Formula  System  Theory  Remark  Mean nearest-neighbor distance of Te [Å]  Shortest nearest-neighbor distance of Te [Å]  Longest nearest-neighbor distance of Te [Å]  Displacement of Te from the lattice site [Å]  Mean nearest-neighbor distance of the replaced atom in the undoped host [Å]
Te-substituted Si3Ge (P-4m2, 0.521% of Si atoms replaced, dopant density 1.9×10²⁰ cm⁻³)  ordered alloy, periodic array of neutral dopants, site beside 2 Si and 2 Ge, at the undoped r2SCAN lattice, site symmetry mm2  r²SCAN  not checked against measurements; another form is close in energy, and other methods may prefer it  2.689  2.654  2.725  0.00  2.379